NiSi₂ grown by thermal ALD on Si-terminated NiSi₂(111) with the pulse sequence (EtCp)2Ni → SiH₃Cl, doses: 10 Pa for 2 s then 100 Pa for 10 s, with 5 s purges
functional: a mean-field microkinetic model on RPBE//rev-vdW-DF2 (worse than guessing on published processes)
remark: this model missed its lab check; growth from the precursor alone may be false; the model has no sink for the precursor's carbon, so any that stays limits growth; saturation is unsure, as dense layers rebuild the surface; no growth of NiSi2; that may be false, as this functional puts deposition too far uphill
net Ni growth per cycle at 400 °C: 0.00 atoms/nm²
net Si growth per cycle at 400 °C: 0.0054 atoms/nm²

thermal ALD of NiSi on Ni/Si-terminated NiSi(111) from Ni(EtCp)2, then SiH3N(CH3)2, doses: 10 Pa for 2 s then 100 Pa for 10 s, with 5 s purges
functional: a mean-field microkinetic model on RPBE//rev-vdW-DF2 (worse than guessing on published processes)
remark: this model missed its lab check; growth from the precursor alone may be false; the model has no sink for the precursor's carbon, so any that stays limits growth; no growth of NiSi; that may be false, as this functional puts deposition too far uphill
net Ni growth per cycle at 300 °C: 0.00 atoms/nm²
net Si growth per cycle at 300 °C: 0.00 atoms/nm²
net Ni growth per cycle at 400 °C: 0.00 atoms/nm²
net Si growth per cycle at 400 °C: 0.00 atoms/nm²

thermal (non-plasma) ABC-type ALD of Ni on Ni(111) with A = Ni(CH2CHCH2)Cp, B = NH₃, C = H₂, doses: 10 Pa for 2 s then 100 Pa for 10 s then 100 Pa for 10 s, with 5 s purges
functional: a mean-field microkinetic model on r2SCAN+rVV10//rev-vdW-DF2 (worse than guessing on published processes)
remark: this model missed its lab check; the model has no sink for the precursor's carbon, so any that stays limits growth; no growth of Ni; that may be false, as this functional puts deposition too far uphill
net Ni growth per cycle at 100 °C: 0.018 atoms/nm²

Ni(PF₃)₄/SiH₃Cl thermal ALD process for Ni₂Si on Ni-terminated δ-Ni₂Si(100) (indexed with b < a < c), doses: 10 Pa for 2 s then 100 Pa for 10 s, with 5 s purges
functional: a mean-field microkinetic model on optB88-vdW//rev-vdW-DF2 (worse than guessing on published processes)
remark: this model missed its lab check; growth from the precursor alone may be false; saturation is unsure, as dense layers rebuild the surface; unlimited, CVD-like growth from an endless supply of gas, off the film's composition; not yet steady
net Ni growth per cycle at 200 °C: 0.83 atoms/nm²
net Si growth per cycle at 200 °C: 1.7 atoms/nm²
net Ni growth per cycle at 300 °C: 0.72 atoms/nm²
net Si growth per cycle at 300 °C: 1.4 atoms/nm²